Calculations on the surface step with line direction [11̄1] on the (110) plane of Mo (molybdenum) (Im3̄m, no. 229) (no reconstruction, monolayer-high, from the (3 2 1̄) vicinal surface with 6.4 Å wide terraces) with LDA on rescaled PBEsol geometries (remark: the same calculation in r2SCAN+rVV10 missed its lab check) yield an energy to form one repeat length of step edge of 458 meV and a step line energy of 169.9 meV/Å.
With r²SCAN+rVV10 on rescaled PBEsol geometries, we obtain for the surface step with line direction [11̄0] on the (110) plane of RuAl (ruthenium monoaluminide) (Pm3̄m, no. 221) (stepped (3 3 1̄) surface, terraces 8.9 Å across, non-reconstructed one-layer step, edge termination of second-lowest PBEsol formation energy with chemical potentials halfway between their limits, most undercoordinated atom Ru (7 neighbors), depleted in Al by 0.5 atoms per repeat length relative to bulk and terraces) (remark: this method missed its lab check; run without spin, though a magnetic state lies lower) an E_step per period (μ halfway between the pure-element limits) of 1646 meV, a ledge energy per unit length at the centre of the chemical potential window set by the pure elements of 390.4 meV/Å, a step formation energy per period in the Ru-rich limit (μ_Ru of pure Ru) of 1296 meV and a step formation energy per period in the Al-rich limit (μ_Al of pure Al) of 1996 meV.